Computed values

crystal; space group; system; functional; remark; result
antipolar orthorhombic (Pbca) ZrO2 with Ge on 6.25% of cation sites and uncompensated O vacancies on 3.12% of O sites; -; 0 GPa, Zr30Ge2O62 quasirandom supercell, single configuration; r²SCAN+rVV10; -; average volume per cation 33.80 Å3
CaF2; Fm-3m; H on F's site, with the pure elements as reservoirs; HSE06 hybrid DFT; not checked against measurements; "ΔHf (EF = E_VBM + Eg/2) 5.26 eV; favored charge state for the Fermi level at the gap center 0.00 e; formation energy (charge +2, Fermi level at VBM) -4.04 eV; formation energy (charge 0, Fermi level at VBM) 5.26 eV; formation energy (charge -2, Fermi level at VBM) 24.12 eV"
Cu(100) (clean surface); -; "C atom (bonded to H, N and C, and to Cu of the surface; one of 2 alike) of intact adsorbed pyridine, adsorbate coverage of 0.99 per nm²"; PBEsol ΔSCF on r²SCAN+rVV10 geometries; not checked against measurements; core-level C 1s binding-energy shift (relative to C bonded to H, N and C in gaseous pyridine, after adding the adsorbate-free surface's work function) -1.76 eV
dissociation of adsorbed Al(CH3CH(CH2)CH3)(Cp) into adsorbed Al(Cp) and CH3CH(CH2)CH3 fragments on the Al/Ir-terminated IrAl(110) surface; -; -; harmonic transition-state theory on r²SCAN+rVV10//rev-vdW-DF2; "the same calculation in rev-vdW-DF2 missed its lab check on barriers; no saddle, as the path falls straight to the products"; "base-10 logarithm of the forward reaction rate constant in s⁻¹ at 200 °C -1.1; base-10 logarithm of the forward reaction rate constant in s⁻¹ at 300 °C 1.5; base-10 logarithm of the forward reaction rate constant in s⁻¹ at 400 °C 3.4; base-10 logarithm of the per-site reverse rate constant in s⁻¹ at 300 °C and unit coverages 3.6"
(101) face of alpha-cristobalite SiO2 carrying 4.9 hydroxyls per square nanometre as single silanols; -; "surface O atom (bonded to H and Si, and to Hf of the adsorbate; 0.1 Å above the adsorbate-free surface's top heavy atom) beside the adsorbed product of the step O-H* + Hf(NEtMe)4 → O-Hf(NEtMe)3* + HNEtMe, adsorbate coverage of 0.61 per nm²"; r²SCAN+rVV10; the product may have lower forms; "oxygen–hydrogen bond length 0.97 Å; oxygen–silicon bond length 1.65 Å; d(O–Hf_ads) 2.53 Å"
the gas-phase ligand exchange Nb(CH3)3Cl2 + AlH3 → NbH(CH3)3Cl + AlH2Cl; -; -; collision-limit rate theory on PBE0-D3(BJ)//ωB97X-D3(BJ); "not checked against measurements; no saddle was found, and the real rate may be far lower"; "log10 of an upper bound on the high-pressure-limit rate coefficient in cm³ molecule⁻¹ s⁻¹ at 100 °C -9.4; log10 of an upper bound on the high-pressure-limit rate coefficient in cm³ molecule⁻¹ s⁻¹ at 200 °C -9.4; log10 of an upper bound on the high-pressure-limit rate coefficient in cm³ molecule⁻¹ s⁻¹ at 300 °C -9.3; log10 of an upper bound on the high-pressure-limit rate coefficient in cm³ molecule⁻¹ s⁻¹ at 400 °C -9.3"
wurtzite GaN; -; Fe in an interstitial position, most stable geometry for each charge state; r2SCAN meta-GGA; not checked against measurements; "P_min (q = +3, EF at VBM), lowest principal value of the elastic dipole tensor Pij (P > 0 for expansion) 13.1 eV; P2 (principal elastic dipole components ordered P1 ≤ P2 ≤ P3, positive = expansive), q = +3, EF = E_VBM 22.4 eV; maximum eigenvalue of the elastic dipole tensor Pij for q = +3 and EF = E_VBM (positive = expansive) 22.4 eV"
the gas-phase dissociative electron attachment e⁻ + SiF3(OAc) → SiF3⁻ + OAc; -; -; r²SCAN-D4//ωB97X-D3(BJ); not checked against measurements; thermodynamic energy threshold E_thr at 0 K 2.75 eV
amorphous InGaZnO_x (In/Ga/Zn molar ratio 1/1/2); -; "O atom (neighbours Zn at 1.92 Å (which has 4 O), In at 2.13 Å (5 O), Ga at 2.16 Å (4 O), In at 2.21 Å (6 O); 2.45 Å from the defect) at an O vacancy (charge 0; the missing O was bonded to 2 Ga and 1 Zn; nearest metals Ga at 1.6 Å, Ga at 1.6 Å, Zn at 2.4 Å, Zn at 3.2 Å and Zn at 3.6 Å)"; HSE06 ΔSCF on r²SCAN geometries; "not checked against measurements; a learned potential made the glass"; O 1s BE shift vs. mean O BE of the defect-free film 0.29 eV
free pair of neutral manganese and rhodium atoms; -; lowest-lying state found, classical elastic scattering, repulsive part of the interaction, vs. relative kinetic energy; scalar-relativistic r²SCAN; not checked against measurements; "MTCS at 100 eV 3.68 Å²; MTCS at 300 eV 2.38 Å²; MTCS at 1000 eV 1.36 Å²; MTCS at 3000 eV 0.727 Å²"
the aqueous cleavage of the Si-O bond of SiH2(OSiH3)-OSiH3 (a cluster model of hydrogen silsesquioxane) by OH⁻; -; 3 further explicit waters, etchant at 1 mol/L, associative path; ωB97M-V/SMD//B3LYP-D4; this method missed its lab check; "gas-phase ΔEel part of the activation Gibbs energy at 25 °C -79.8 kJ/mol; implicit solvation term in ΔG‡ (25 °C) 55.8 kJ/mol; zero-point energy contribution to the Gibbs free energy of activation at 25 °C 7.8 kJ/mol; thermal enthalpy part of the Gibbs energy barrier at 25 °C -3.1 kJ/mol; contribution of the entropy of activation to ΔG‡ at 25 °C (−TΔS‡) 59.4 kJ/mol"
OH + bare wurtzite ZnO(10-10) system; -; molecular adsorption, coverage 0.75 nm⁻²; rev-vdW-DF2//r²SCAN+rVV10; "not checked against measurements; a self-trapped state could be lower; the gap nearly closes, so it's sensitive to the cell and method"; adsorption energy, negative when adsorption is favourable -2.10 eV
O2 Zr1; P4_2/nmc, No. 137; Be on the Zr site; HSE06 hybrid DFT; this charge state isn't settled; "Be–O nearest-neighbour bond length for charge +4 1.53 Å; Be off-site displacement, q = +4 1.06 Å; Be–O nearest-neighbour bond length for charge +3 1.57 Å; Be off-site displacement, q = +3 0.83 Å; Be–O nearest-neighbour bond length for charge -2 1.64 Å; Be off-site displacement, q = -2 0.92 Å"
the gas-phase dissociative electron attachment e⁻ + SnCl4(OH2) → SnCl3(OH2)⁻ (as loosely held pieces) + Cl; -; -; r²SCAN-D4//ωB97X-D3(BJ); not checked against measurements; thermodynamic energy threshold E_thr at 0 K -0.62 eV
β-Si3N4(0001) with surface densities of 6.0 nm⁻² for NH2 and 6.0 nm⁻² for NH; -; band of the O-C stretch of CH3 bonded to O (3 modes per cell) at the reacting site after the step N-H* + Hf(OMe)4 → N-Hf(OMe)3* + MeOH, 1.5 nm² per periodic cell; rev-vdW-DF2; "not checked against measurements; the product may have lower forms"; IR intensity per cell with the field normal to the surface 160 km/mol
amorphous Al2O3 surface with an OH density of 7.2 nm⁻²; -; "Mo(CO)6 adsorbed on a full inhibitor layer of iodoethane (bound by EtI + H* → C2H5* + HI; 4.5 per nm²), cell footprint 1.11 nm², gas pressure set to 10 Pa"; transition-state theory on r²SCAN+rVV10; "not checked against measurements; one patch of a glass that a learned potential made; the slab has a lower form; with estimated vibrations"; log10 of the equilibrium site occupancy (fraction of sites) by the intact molecule at 250 °C, neglecting reactions -7.3
H-transfer step from adsorbed CH3C(C)C(C)CH2 to the Ru(0001) surface, CH3C(C)C(C)CH2* → CH2C(C)C(C)CH2* + H*; -; -; rev-vdW-DF2; not checked against measurements; reaction energy for separately adsorbed reactants and products -0.02 eV
A-type La2O3; -; defect pair of a vacancy on the O sublattice and a vacancy on the O sublattice, charge -3, spin 3/2, on the O site with 4 La at a mean 2.39 Å and the O site with 4 La at a mean 2.39 Å, about C2h symmetry, nucleus: O with 6 La at 2.66 to 2.77 Å, 2.77 Å from the atom with the most spin, mean of 2 alike; r²SCAN on HSE06 geometries; the ground state is unsure; "quadrupolar coupling constant χ of oxygen-17 0.53 MHz; net spin within the atom's Voronoi cell 0.025 electrons"
amorphous InGaZnO4; -; "O atom (bonded to 1 In, 1 Ga and 1 Zn; to 2 In and 1 Zn without the defect; 1.52 Å from the defect) at interstitial H (charge -1; as a hydroxyl; nearest metals Zn at 2.4 Å, Ga at 2.5 Å, Ga at 2.5 Å, In at 2.7 Å and Zn at 3.2 Å)"; HSE06 on r²SCAN geometries; "such values missed their lab check; a learned potential made the glass; metals trap two of the electrons, and in HSE06 such forms are almost never as stable as charge +1; includes a lasting rearrangement of the glass"; ¹⁷O quadrupolar coupling constant C_Q 4.03 MHz
WF6 on an otherwise clean Mo(110) surface; -; coverage 0.89 per nm², reacted: split into WF5 (on Mo) and F (on Mo), 1 W-F bond opened; r²SCAN+rVV10; "this method missed its lab check; other products may be lower"; energy change on reactive adsorption of the gas-phase molecule (negative if exothermic) -3.77 eV
clean As-terminated Si(001)-(2×1); -; reaction In (adatom) + As (top layer) → In (top layer) + As (adatom) (incorporation of an adatom), in-plane supercell area 2.36 nm²; rev-vdW-DF2//r²SCAN+rVV10; not checked against measurements; incorporation energy E_inc, negative for favourable incorporation 0.64 eV
product complex of the gas-phase ligand exchange Al(CH3CH(CH3)O)(CH3)2 + Si2H6 → AlH(CH3)2 + CH3CH(CH3)OSiH2SiH3; -; singlet state; ωB97M-V//ωB97X-D3(BJ); not checked against measurements; relative enthalpy at 298 K (vs. separated reactants) -33.1 kJ/mol
CH3 on 2×1-reconstructed Si0.5Ge0.5(100) with both atoms of each dimer capped by one H; -; coverage 0.82 per nm², reacted: CH4 (with H from the surface, unbound); r²SCAN+rVV10; "not checked against measurements; one random arrangement of the alloy; other products may be lower"; energy change on reactive adsorption of the gas-phase molecule (negative if exothermic) -1.61 eV
chlorinated monoclinic HfO2(-111), with 2.3 terminal Cl and 6.9 bridging Cl per nm²; -; recoil ejection of Cl from the surface, kick 25° from the outward normal at a random open azimuth to the Cl atom, which has 1 Cl-Hf bond to the surface and is outermost, 1.31 nm² cell at 0 K; RPBE on r²SCAN geometries; not checked against measurements; energy required to fully detach neutral Cl without re-optimisation of any atomic positions 4.73 eV
an adlayer of atomic N on Si-terminated HfSi(210) (axes b < c < a); -; 1.07 nm² cell; RPBE//rev-vdW-DF2; "not checked against measurements; the surface itself rearranges; lies above a mixture of thinner and denser layers in rev-vdW-DF2; may be far too high, as forms that rebuild the surface were set aside"; integral formation energy per adsorbate at 15.0 nm⁻², referred to gaseous N2 -0.60 eV
Mg1 O1; Fm-3m, No. 225; B in an interstitial position, defects of charge +3 at 1 × 10²⁰ cm⁻³, no scattering by free electrons or holes; r²SCAN + T-matrix and Boltzmann transport; "this method missed its lab check on dopants that give free carriers; the defect's scattering is probably a little low"; "⟨τph-def⁻¹⟩ at 2 THz (IFC perturbation only) 7.1 ns⁻¹; ⟨τph-def⁻¹⟩ at 3 THz (IFC perturbation only) 36 ns⁻¹; ⟨τph-def⁻¹⟩ at 4 THz (IFC perturbation only) 97 ns⁻¹; ⟨τph-def⁻¹⟩ at 6 THz (IFC perturbation only) 260 ns⁻¹; ⟨τph-def⁻¹⟩ at 8 THz (IFC perturbation only) 230 ns⁻¹; ⟨τph-def⁻¹⟩ at 12 THz (IFC perturbation only) 290 ns⁻¹"
ligand-exchange pathway from TiBr4 + SiH2Cl2 to TiBr3Cl + SiH2BrCl in the gas phase; -; -; PW6B95-D3(BJ)//ωB97X-D3(BJ); not checked against measurements; enthalpy of activation at 298 K (singlet pathway, from separated reactants) 92.9 kJ/mol
H2O adsorbed on Si(111), with one Cl on each top Si atom; -; coverage 0.87 per nm², intact; r²SCAN+rVV10; -; "net Bader charge of the adsorbate -0.01 e; ΔE_vac on adsorption 0.14 eV"
free-standing GaS monolayer with P at the S site; -; -; HSE06 hybrid DFT; such values missed their lab check; "(0/−1) level relative to the valence band maximum 1.37 eV; (0/−1) level's depth below the conduction band minimum 1.87 eV; (0/-1) charge transition level relative to the vacuum level -5.41 eV"
gas-phase dissociative ionization e⁻ + tBuNHNH2 → (CH3)3CNNH2⁺ + H + 2 e⁻; -; parent molecule: tert-butylhydrazine; ωB97M-V//ωB97X-D3(BJ); -; thermodynamic energy threshold E_thr at 0 K 9.91 eV
aqueous-phase scission of the silicon–germanium bond in Si(GeH3)(OH)2-GeH3 (a molecular model for SiGe) by H3PO4; -; 3 additional explicit water molecules, 1 M etchant, associative mechanism; LC-ωPBE-D3(BJ)/SMD//B3LYP-D4; "this method missed its lab check; ωB97M-V's barriers for Ge and SiGe are far above those from measured etch rates"; "free energy of activation ΔG_act (25 °C, max. rise from reactants or any prior minimum) 94.4 kJ/mol; log10 of the Eyring rate constant per bond (s⁻¹) at 25 °C and 1 M etchant -3.7"
amorphous In-Ga-Zn oxide (In:Ga:Zn = 5:1:6); -; "O atom (of a hydroxyl; neighbours Zn at 1.99 Å (which has 4 O), In at 2.28 Å (6 O), In at 2.38 Å (4 O); H at 0.975 Å; 0.97 Å from the defect) at interstitial H (charge -1; as a hydroxyl; nearest metals Zn at 2.4 Å, In at 2.6 Å, In at 2.8 Å, In at 2.9 Å and In at 3.1 Å)"; r²SCAN ΔSCF; "a learned potential made the glass; metals trap two of the electrons, and in HSE06 such forms are almost never as stable as charge +1; includes a lasting rearrangement of the glass; without the cell's charged background, about 0.2 eV higher per unit of positive charge"; O 1s BE shift vs. mean O BE of the defect-free film 1.51 eV